We ran r2SCAN + spin-orbit coupling on Li2CrTiS4 (P2/m) and found that its orbital moment per Cr atom for M ∥ [0.45 0 1] is -0.016 μB, its orbital moment per Ti atom for M ∥ [0.45 0 1] is -0.020 μB, its μ$_{orb}$ of Cr (spins ∥ b) is -0.016 μB and its μ$_{orb}$ of Ti (spins ∥ b) is -0.012 μB.
We ran r2SCAN + spin-orbit coupling on NiPt$_3$Al (Cmcm, orthorhombic) and found that its μ$_{orb}$ of Ni (spins ∥ b) is 0.016 μB and its m$_L$(Ni) with spins along the c direction is 0.011 μB.
When Mo5CrGa2 (P-4m2) is calculated with r2SCAN + spin-orbit coupling, the m$_L$(Cr) with spins along the c direction is 0.004 μB and the m$_L$(Cr) with spins along the a direction is -0.004 μB.
We ran r2SCAN + spin-orbit coupling on FeZn$_2$Ga (I4/mmm, tetragonal) and found that its m$_L$(Fe) with spins along the c direction is 0.048 μB, its m$_L$(Ga) with spins along the c direction is -0.005 μB, its m$_L$(Fe) with spins along the a direction is 0.053 μB and its m$_L$(Ga) with spins along the a direction is -0.001 μB.
When CsNa$_2$MnO$_4$ (I$\bar{4}$2m, tetragonal) is calculated with r2SCAN + spin-orbit coupling, the orbital magnetic moment of manganese with spins along [110] is -0.021 μB.
We ran r2SCAN + spin-orbit coupling on GdScO3 (R-3) and found that its m$_L$(Gd) with spins along the c direction is 0.016 μB and its m$_L$(Gd) with spins along the a direction is 0.015 μB.
When Mo$_2$FeNi$_3$ (P6$_3$/mmc, hexagonal) is calculated with r2SCAN + spin-orbit coupling, the m$_L$(Fe) with spins along the c direction is 0.048 μB and the m$_L$(Fe) with spins along the a direction is 0.050 μB.
When NiIr$_3$ (C2/m, monoclinic) is calculated with r2SCAN + spin-orbit coupling, the μ$_{orb}$ of Ni (spins ∥ b) is 0.007 μB and the orbital moment per Ni atom for M ∥ [0.13 0 1] is 0.021 μB.
When FeRhPd (I4mm) is calculated with r2SCAN + spin-orbit coupling, the m$_L$(Fe) with spins along the c direction is 0.069 μB, the m$_L$(Rh) with spins along the c direction is 0.055 μB, the m$_L$(Pd) with spins along the c direction is 0.040 μB, the m$_L$(Fe) with spins along the a direction is 0.056 μB, the m$_L$(Rh) with spins along the a direction is 0.057 μB and the m$_L$(Pd) with spins along the a direction is 0.031 μB.
We ran r2SCAN + spin-orbit coupling on FeRhIr$_2$ (C2/m, monoclinic) and found that its orbital moment per Fe atom for M ∥ [−0.48 0 1] is 0.108 μB, its orbital moment per Rh atom for M ∥ [−0.48 0 1] is -0.008 μB, its orbital moment per Ir atom for M ∥ [−0.48 0 1] is 0.002 μB, its orbital moment per Fe atom for M ∥ [0.56 0 1] is 0.072 μB, its orbital moment per Rh atom for M ∥ [0.56 0 1] is 0.011 μB and its orbital moment per Ir atom for M ∥ [0.56 0 1] is -0.003 μB.
We ran r2SCAN + spin-orbit coupling on Ni$_8$IrPt$_2$ (P$\bar{1}$, triclinic) and found that its orbital moment per Ir atom for M ∥ [0.08 1 0.26] is 0.118 μB, its orbital moment per Pt atom for M ∥ [0.08 1 0.26] is 0.113 μB, its orbital moment per Ir atom for M ∥ [1 −0.03 0.24] is 0.108 μB and its orbital moment per Pt atom for M ∥ [1 −0.03 0.24] is 0.112 μB.
When Zr$_6$MnFe$_5$ (Immm, orthorhombic) is calculated with r2SCAN + spin-orbit coupling, the m$_L$(Mn) with spins along the c direction is -0.004 μB and the m$_L$(Mn) with spins along the a direction is -0.005 μB.
When delafossite CuCrO$_2$ is calculated with r2SCAN + spin-orbit coupling, the orbital moment per Cr atom for M ∥ [0.18 0.36 1] is -0.022 μB.
We ran r2SCAN + spin-orbit coupling on BaVF4 (Cmcm) and found that its orbital moment per V atom for M ∥ [−0.41 1 0] is -0.025 μB.
When Nb4FeBi2 (I4/mcm) is calculated with r2SCAN + spin-orbit coupling, the orbital magnetic moment of iron with spins along [110] is 0.065 μB.
When Ti$_2$CrPt$_2$CuAl$_2$ (P$\bar{4}$m2, tetragonal) is calculated with r2SCAN + spin-orbit coupling, the m$_L$(Ti) with spins along the c direction is -0.005 μB, the m$_L$(Cr) with spins along the c direction is 0.018 μB and the m$_L$(Cr) with spins along the a direction is 0.015 μB.
We ran r2SCAN + spin-orbit coupling on MgCo$_4$P$_2$ (P4$_2$/mnm, tetragonal) and found that its m$_L$(Co) with spins along the c direction is 0.030 μB and its m$_L$(Co) with spins along the a direction is 0.029 μB.
We ran r2SCAN + spin-orbit coupling on Mn$_4$BiSb$_3$ (Pmm2, orthorhombic) and found that its μ$_{orb}$ of Bi (spins ∥ b) is 0.063 μB and its m$_L$(Bi) with spins along the a direction is 0.063 μB.
We ran r2SCAN + spin-orbit coupling on Mn$_3$Fe$_2$ (R$\bar{3}$m, rhombohedral) and found that its m$_L$(Fe) with spins along the c direction is 0.052 μB and its m$_L$(Fe) with spins along the a direction is 0.045 μB.
We ran r2SCAN + spin-orbit coupling on Mg$_2$FeRh$_4$Sn (P4/mmm, tetragonal) and found that its m$_L$(Fe) with spins along the c direction is 0.060 μB, its m$_L$(Rh) with spins along the c direction is 0.019 μB, its m$_L$(Fe) with spins along the a direction is 0.057 μB and its m$_L$(Rh) with spins along the a direction is 0.018 μB.
We ran r2SCAN + spin-orbit coupling on FeCrO2F2 (Pmm2) and found that its m$_L$(Fe) with spins along the a direction is 0.017 μB, its orbital moment per Fe atom for M ∥ [0 0.82 1] is 0.015 μB and its orbital moment per Cr atom for M ∥ [0 0.82 1] is -0.025 μB.
When V$_4$CrMn$_5$ (P4/mmm, tetragonal) is calculated with r2SCAN + spin-orbit coupling, the m$_L$(Cr) with spins along the c direction is -0.015 μB and the m$_L$(Cr) with spins along the a direction is -0.015 μB.
We ran r2SCAN + spin-orbit coupling on MnFeGe (Pnma, orthorhombic) and found that its m$_L$(Mn) with spins along the c direction is 0.020 μB, its m$_L$(Fe) with spins along the c direction is 0.062 μB, its m$_L$(Mn) with spins along the a direction is 0.021 μB and its m$_L$(Fe) with spins along the a direction is 0.052 μB.
When SrMg$_2$MnN$_4$ (Pmn2$_1$, orthorhombic) is calculated with r2SCAN + spin-orbit coupling, the m$_L$(Mn) with spins along the c direction is -0.010 μB.